| formula | system | theory | remark | result |
|---|---|---|---|---|
| bare (110) face of tungsten | reaction Mo(CO)6 → Mo(CO)5* + CO* at a full inhibitor layer of butylamine (bound by BuNH2 → C4H10N* + ½ H2; 6.1 per nm²), less one molecule per cell,, 1.48 nm² cell | r²SCAN+rVV10 | the inhibitors move aside, over an unknown barrier | Bader charge of the reacting Mo atom at the transition state 1.36 e; Bader charge of the reacting C atom at the transition state -0.06 e |
| α-cristobalite SiO2(101) surface with a single-silanol density of 4.9 nm⁻² | reaction O-Mo(NtBu)2(NMe2)* + H2O → O-Mo(NtBu)2(OH)* + HNMe2 (co-reactant's ligand exchange; following O-H* + Mo(NtBu)2(NMe2)2 → O-Mo(NtBu)2(NMe2)* + HNMe2; the grafted Mo is bonded to one O of the surface), 1.63 nm² cell | r²SCAN+rVV10 | - | Bader charge of the reacting Mo atom at the transition state 2.35 e; Bader charge of the reacting N atom at the transition state -1.18 e |
| a-Al2O3 (7.2 OH/nm²) | reaction [C4H11O3Si]* + Mo(CO)6 → [C4H11O3Si]Mo(CO)5* + CO at a full inhibitor layer of butyltrihydroxysilane (bound by Si(nBu)(OH)3 + OH* → SiC4H11O3* + H2O; 3.6 per nm²), 1.11 nm² cell | r²SCAN+rVV10 | one patch of a glass that a learned potential made; the reference layer relaxed to a lower form; the slab has a lower form | Bader charge of the reacting Mo atom at the transition state 1.44 e |
| amorphous HfO2 with 6.7 OH per nm², carrying the product of O-H* + MoO2Cl2 → O-MoO2Cl* + HCl | reaction MoO2Cl* + H2 → MoHOCl(OH)*, 1.19 nm² cell | r²SCAN+rVV10 | one patch of a glass that a learned potential made | Bader charge of the reacting Mo atom at the transition state 2.60 e; Bader charge of the reacting O atom at the transition state -0.90 e |
| 4H-SiC(0001), with one OH on each top Si atom | reaction O-H* + MoF6 → O-MoF5* + HF, 0.98 nm² cell | r²SCAN+rVV10 | on the hexagonally stacked one of this polytype's two terraces | Bader charge of the reacting Mo atom at the transition state 3.16 e; Bader charge of the reacting F atom at the transition state -0.76 e |
| bare (110) face of molybdenum | reaction Mo(PhEt)2 → C16H19Mo* + H* (by C-H scission; Mo(PhEt)2 = bis(ethylbenzene)molybdenum) at a full inhibitor layer of aniline (bound by aniline → C6H6N* + ½ H2; 2.6 per nm²), 1.54 nm² cell | r²SCAN+rVV10 | a spectator ligand has slipped on or left its metal; an unconfirmed saddle; the inhibitors move aside, over an unknown barrier | Bader charge of the reacting Mo atom at the transition state 0.23 e; Bader charge of the reacting C atom at the transition state -0.42 e; Bader charge of the reacting H atom at the transition state -0.16 e |
| TiN(111), with a full layer of O in the places of the next N, and H on one O in three, carrying the product of O-H* + MoO2Cl2 → O-MoO2Cl* + HCl | reaction MoO2Cl* + H2 → MoHO2* + HCl, 0.93 nm² cell | r²SCAN+rVV10 | a structure isn't fully relaxed | Bader charge of the reacting Mo atom at the transition state 2.36 e; Bader charge of the reacting Cl atom at the transition state -0.32 e |
| bare Co(0001) | reaction MoO2Cl2 → MoOCl2* + O* at a full inhibitor layer of (dimethylamino)trimethylsilane (bound by SiMe3(NMe2) → SiC5H14N* + ½ H2; 2.0 per nm²), less one molecule per cell,, 1.47 nm² cell | r²SCAN+rVV10 | - | Bader charge of the reacting Mo atom at the transition state 1.56 e; Bader charge of the reacting O atom at the transition state -1.06 e |
| bare α-MoO3(010) | ligand transfer O* + BBr3 → O-BBr2* + Br*, which hands Br to a top Mo atom (originally bonded to 6 O), 1.29 nm² cell | r²SCAN+rVV10 | the slab may be too thin | Bader charge of the reacting Mo atom at the transition state 2.80 e; Bader charge of the reacting O atom at the transition state -1.18 e; Bader charge of the reacting B atom at the transition state 1.82 e; Bader charge of the reacting Br atom at the transition state -0.45 e |
| bare (001) face of TiSi2 in the C54 structure (Strukturbericht notation) | reaction MoCl5 → MoCl4* + Cl* at a full inhibitor layer of butylphosphonic acid (bound by BuPO3H2 → PC4H10O3* + H*; 3.8 per nm²), less one molecule per cell,, 1.57 nm² cell | r²SCAN+rVV10 | an unconfirmed saddle; other bonds change too; the slab has a lower form | Bader charge of the reacting Mo atom at the transition state 1.22 e; Bader charge of the reacting Cl atom at the transition state -0.73 e |